r2SCAN+rVV10 gives a surface Mo atom (bonded to 10 Mo, and to S of the adsorbate; 0.1 Å above the adsorbate-free surface's top heavy atom) beside reacted MeSO3H (split into CH3OS (on Mo), O (on Mo) and OH (on Mo)) on pristine molybdenum (110) substrate (adsorbed at a surface density of 0.89 × 10¹⁴ per cm²) (remark: other products may be lower) a shortest Mo–Mo bond length of 2.66 Å, a Mo-Mo bond length (max) of 3.18 Å and a distance from surface Mo to the bonded S atom of the adsorbate of 2.37 Å.